DFT results

| compound | symmetry | case | functional | remark | result |
|---|---|---|---|---|---|
| tetragonal PbSiGe<sub>2</sub> | #115 | at the lattice parameters of SnSiGe<sub>2</sub> | MACE-MPA-0 (machine-learned potential) | - | elastic constant C44 24.37 GPa; Poisson's ratio (Hill average) 0.372; longitudinal speed of sound in a polycrystal 3.738 km/s; transverse speed of sound in a polycrystal 1.690 km/s; elastic Debye temperature 194.0 K |
| inverse Heusler Ti<sub>2</sub>CoSi | - | (001) plane strained biaxially by -1% | PBE | - | magnetic moment 0.75 μB/atom |
| trigonal In<sub>2</sub>HfZrSi<sub>2</sub> | #164 | - | PBEsol | - | density of states within about 0.2 eV of the Fermi level 0.751 states/eV per atom |
| cubic AlGa<sub>3</sub>P<sub>4</sub> | #215 | - | r²SCAN | - | calculated smallest direct gap 1.943 eV |
| monoclinic AgHgAsTe<sub>3</sub> | #9 | - | SevenNet-l3i5 (machine-learned potential) | - | shear modulus (Hill average) 7.73 GPa; Young's modulus (Hill average) 20.16 GPa; Poisson's ratio (Hill average) 0.305; longitudinal speed of sound in a polycrystal 2.082 km/s; transverse speed of sound in a polycrystal 1.103 km/s; elastic Debye temperature 114.0 K |
| orthorhombic Cu<sub>2</sub>In | #38 | at the lattice parameters of Ag<sub>2</sub>In | vdW-DF | - | density of states within about 0.2 eV of the Fermi level 0.390 states/eV per atom |
| KLiO | I4/mmm | - | PBE | - | volume 20.3 Å³/atom |
| monoclinic Be<sub>3</sub>CdO<sub>4</sub> | #6 | - | CHGNet 0.3.0 (machine-learned potential) | - | volume 9.7 Å³/atom |
| trigonal Zn<sub>2</sub>SSe | #156 | +3% (11-20) biaxial strain, out-of-plane dimension fixed | PET-OMat-S (machine-learned potential) | - | energy relative to the unstrained cell 16.71 meV/atom; mean in-plane stress, positive in tension 3.831 GPa |
| zinc-blende gallium arsenide | - | uniaxially strained by -3% along [111] | PBE+D3(BJ) | - | lowest optical phonon at the zone centre (negative if imaginary) 271.2 cm⁻¹ |
| SnGeSeTe | - | atomically thin sheet, ε = +3% along the shortest lattice translation, zero transverse strain | LDA | doubtful | electron affinity 4.36 eV |
| Sn2Ge2SSe3 | Pm | - | r²SCAN | doubtful: it includes the strain energy of another functional's geometry | formation energy -0.31 eV/atom |
| monoclinic Sn<sub>3</sub>GeO<sub>4</sub> | #12 | - | HSE06@PBE | - | calculated smallest direct gap 2.736 eV |
| tetragonal HfZrN<sub>2</sub> | #123 | - | LDA | - | bulk modulus 296 GPa |
| trigonal MgZnO<sub>2</sub> | #156 | - | PBE | - | lowest optical phonon at the zone centre (negative if imaginary) 129.8 cm⁻¹; mean electronic relative permittivity 3.764; long-wavelength refractive index (mean over directions) 1.940 |
| orthorhombic Sb<sub>2</sub>SiO<sub>5</sub> | #36 | - | PBE | - | volume 14.0 Å³/atom |